Simulation summary

Within GGA-PBEsol, perovskite-phase SrZrO3 with Hf occupying 6 of the Zr sites in 8 formula units (single quasirandom supercell, lattice fixed at its zero-stress parameters, P21/m phase, a ≤ b ≤ c in pseudocubic notation, single-domain state at 0 K) (remark: the same calculation in r2SCAN+rVV10 missed its lab check) is found to have a static relative permittivity εr (lowest principal value) of 29.0, a middle eigenvalue of ε_static of 32.5 and a largest eigenvalue of the static dielectric tensor of 33.3.
Within LDA, perovskite-phase BaZrO3 with Zn occupying 1 of the Ba sites in 8 formula units (zero stress, P1, pseudocubic a ≤ b ≤ c, monodomain, 0 K, clamped) (remark: the same calculation in r2SCAN+rVV10 missed its lab check; the cell is polar, so this may be a frozen ferroelectric's response) is found to have a static relative permittivity εr (lowest principal value) of 31.2, a middle eigenvalue of ε_static of 33.2 and a largest eigenvalue of the static dielectric tensor of 39.4.